First-principles data

Formula & Case & Functional & Remark & Classical capture barrier from the configuration-coordinate curves (electron capture at charge +1) [eV] & Marcus capture barrier (electron capture at charge +1) [eV] \\
\hline
sapphire (Al2O3) & H–Ga defect pair (H_i–Ga_Al), spin-polarized, total moment 0 μB at charge state +1 and 1 μB at charge state 0, not the lowest-energy structure but a metastable one at charge state +1 & DD-r2SCAN & one charge is never the lowest (negative U); one vibration describes it poorly; from an extrapolated curve; such barriers missed their lab check, and real ones can be far lower & 0.17 & 0.10 \\